First-principles data

rhombohedral ordered Cd0.5Zn0.5O [R3m, #160], [11-20]–[0001] shear strain: +2.25% / PET-OMat-S (machine-learned potential) / E_strained − E_unstrained 0.550 meV atom⁻¹ / τ 0.518 GPa
trigonal MnRuCo2Pb2 [P-3m1, #164], +0.75% uniaxial deformation along [1-100] / PET-OMat-S (machine-learned potential) / E_strained − E_unstrained 0.348 meV atom⁻¹ / applied uniaxial stress (σ > 0 for tension) 0.925 GPa
orthorhombic LaY3N4 [Cmmm, #65], biaxially strained by -1% in the (001) plane / PET-OMAD-S (machine-learned potential) / E_strained − E_unstrained 3.041 meV atom⁻¹ / mean in-plane normal stress in the tension-positive convention -3.196 GPa
orthorhombic KLaSi4 [Pmmm, #47], biaxially strained by +3% in the (100) plane / MACE-MPA-0 (machine-learned potential) / E_strained − E_unstrained 8.100 meV atom⁻¹ / mean in-plane normal stress in the tension-positive convention 1.834 GPa